Calculated properties

Calculations on the La_W defect in 2H-WS2 (on 1 of 8 sublattice sites) with DD-RSH-CAM (remark: doubtful: the moment doesn't fit the electron count, so bands are partly filled on this k-mesh) yield a calculated widest band gap in the vicinity of the Fermi level of 0.364 eV, a calculated E_gap (HOMO-LUMO) of 0.000 eV, a net spin magnetic moment per cell of 1.5 μ_B and a largest single-site spin moment (m_max) of 0.336 μ_B. In experiments on undoped WS2 (P63/mmc), the band gap is 1.35 eV (indirect, bulk).
With HSE06, we obtain for the C_B defect in tetragonal As5 B1 Ga2 In2 in I-4m2 (on 1 of 5 sublattice sites) a calculated widest band gap in the vicinity of the Fermi level of 0.313 eV and a calculated E_gap (HOMO-LUMO) of 0.000 eV.
Calculations on the Li_Zn defect (next to 4 S) in trigonal Cd4 S5 Te1 Zn2 in P3m1 (on 1 of 6 sublattice sites) with HSE06 yield a calculated widest band gap in the vicinity of the Fermi level of 1.848 eV and a calculated E_gap (HOMO-LUMO) of 0.000 eV.
Calculations on rhombohedral As2 Cu3 K2 Rb1 in R-3m with PBEsol yield a calculated widest band gap in the vicinity of the Fermi level of 1.109 eV and a calculated E_gap (HOMO-LUMO) of 1.109 eV.